We ran r2SCAN on Ba2Au6ZnSi (space group Fm-3m, no. 225) and found that its Bader partial charge averaged over Ba sites is 1.43 e, its Bader partial charge averaged over Au sites is -0.74 e, its Bader partial charge averaged over Zn sites is 0.42 e and its Bader partial charge averaged over Si sites is 1.17 e.
We ran r2SCAN+rVV10 on Bi(SH)S (space group Pnma) and found that its Bader partial charge averaged over Bi sites is 1.38 e, its Bader partial charge averaged over H sites is 0.02 e and its Bader partial charge averaged over S sites is -0.70 e.
We ran r2SCAN+rVV10 on La8Bi4SbTe3 (space group R-3m, no. 166) and found that its Bader partial charge averaged over La sites is 1.54 e, its Bader partial charge averaged over Bi sites is -1.61 e, its Bader partial charge averaged over Sb sites is -1.69 e and its Bader partial charge averaged over Te sites is -1.40 e.
We ran r2SCAN on Y3Sc2Mg2 (space group Cmmm, no. 65) and found that its Bader partial charge averaged over Y sites is 0.72 e and its Bader partial charge averaged over Mg sites is -0.59 e.
We ran r2SCAN+rVV10 on CmSbSe (space group P4/nmm, no. 129) and found that its average Bader charge of Cm is 1.66 e, its Bader partial charge averaged over Sb sites is -0.46 e and its Bader partial charge averaged over Se sites is -1.20 e.
When Sc4CuAg3 (space group P4/mmm, no. 123) is calculated with r2SCAN, the Bader partial charge averaged over Sc sites is 1.53 e, the Bader partial charge averaged over Cu sites is -1.57 e and the Bader partial charge averaged over Ag sites is -1.52 e.
When Sc2Ir2Ga3Ge (space group Cm) is calculated with r2SCAN, the Bader partial charge averaged over Sc sites is 1.63 e, the Bader partial charge averaged over Ir sites is -1.67 e, the Bader partial charge averaged over Ga sites is 0.09 e and the Bader partial charge averaged over Ge sites is -0.18 e.
We ran r2SCAN on Ba4SnP (space group C2/c, no. 15) and found that its Bader partial charge averaged over Ba sites is 1.06 e, its Bader partial charge averaged over Sn sites is -2.29 e and its Bader partial charge averaged over P sites is -1.96 e.
We ran r2SCAN+rVV10 on CsCeScS5 (space group Cmcm, no. 63) and found that its Bader partial charge averaged over Cs sites is 0.82 e, its Bader partial charge averaged over Ce sites is 1.93 e, its Bader partial charge averaged over Sc sites is 1.88 e and its Bader partial charge averaged over S sites is -0.93 e.
We ran r2SCAN+U+rVV10 on CsMn4Cl9 (space group I4_1/a, no. 88) and found that its Bader partial charge averaged over Cs sites is 0.90 e, its Bader partial charge averaged over Mn sites is 1.45 e and its Bader partial charge averaged over Cl sites is -0.74 e.
When C22H16AgN2O8S8 (space group P-1, no. 2) is calculated with r2SCAN+rVV10, the Bader partial charge averaged over Ag sites is 0.42 e, the Bader partial charge averaged over C sites is 0.34 e, the Bader partial charge averaged over O sites is -1.12 e, the Bader partial charge averaged over N sites is -1.39 e, the Bader partial charge averaged over H sites is 0.09 e and the Bader partial charge averaged over S sites is 0.31 e.
We ran r2SCAN on CrNi3Rh4 (space group Pmma, no. 51) and found that its Bader partial charge averaged over Cr sites is 0.98 e, its Bader partial charge averaged over Ni sites is 0.13 e and its Bader partial charge averaged over Rh sites is -0.34 e.